tetragonal Ca5Ge3 in I4/mcm by rSCAN -> electronic density of states near the Fermi level (within about 0.4 eV) 0.485 states/eV per atom
orthorhombic FeMnB3(001) surface in Cmcm, slab thickness = 7.4 Å by HSE06 -> work function Φ 5.06 eV
monoclinic CuRaB2O5 in C2, Au(Cu), site fraction 1/6 by r²SCAN -> calculated largest E_g near the Fermi energy 1.437 eV
tetragonal Ga3ZnCa in I4mm by PET-MAD-S 1.6 (machine-learned potential) -> elastic stiffness constant C44 34.45 GPa, ν_VRH 0.249, speed of sound (longitudinal, polycrystalline) 4.382 km s⁻¹, transverse wave speed c_T in a polycrystalline solid 2.535 km s⁻¹, Debye temperature from elastic constants 312.9 K
tetragonal Sn2Zr6O in P4/mnc, Ti(Zr) (13-fold site), site fraction 1/24 by HSE06 -> electronic density of states near the Fermi level (within about 0.4 eV) 0.488 states/eV per atom
tetragonal Fe2GeSi(110) surface in P4/mmm, slab thickness = 7.9 Å by HSE06 (remark: doubtful: it includes the strain energy of another functional's geometry) -> surface energy per unit area 1.73 J/m2
ZnNaCsS2, (001) thin film, ~8 Å thick, indexed on the ordered crystal's axes, outermost S replaced by Te by BLYP -> valence band maximum below the vacuum level 4.30 eV
rhombohedral RbBrF2 in R-3m by LDA -> harmonic average of the effective mass of holes over crystal directions 2.746 m_e
trigonal FeMgRb2H6(11-20) surface in P-3m1, slab thickness = 9.0 Å by GGA-PBEsol -> surface energy per unit area 0.34 J/m2
Mg2MnCl6, S substituting for Cl (next to 1 Mg and 2 Mn) in a sheet, 1 in 18 by HSE06 (remark: doubtful: it includes the strain energy of another functional's geometry) -> energy of substitution 2.68 eV
orthorhombic AlGa7Sb8 in Pmm2, neutral Al(Ga) (site 3 of 5), 32-site supercell, all Δμ = 0 relative to the elemental phases by SevenNet-l3i5 (machine-learned potential) -> E_form -0.10 eV
LaAuAs in P3m1, neutral As-on-Au antisite, 27-atom cell by r²SCAN (remark: doubtful: a reported test of magnetic order or of stability may not show what is said of it) -> electronic density of states near the Fermi level (within about 0.4 eV) 0.375 states/eV per atom
cubic InAu4Sr in F-43m by WC -> ν_VRH 0.407
cubic Laves phase Al2U, Lu(U), site fraction 1/8 by r²SCAN -> electronic density of states near the Fermi level (within about 0.4 eV) 1.343 states/eV per atom, DOS spin polarization near E_F 57.53 %, net spin magnetic moment per cell 20.89 Bohr magnetons, largest atomic spin magnetic moment 2.545 Bohr magnetons
Ti5Hf2C2N5 in C2/m by HISS -> electronic density of states near the Fermi level (within about 0.4 eV) 0.252 states/eV per atom
tetragonal Sn4GeTe5(100) surface in I4, slab thickness = 19.7 Å by HSE06 -> valence band maximum below the vacuum level 4.58 eV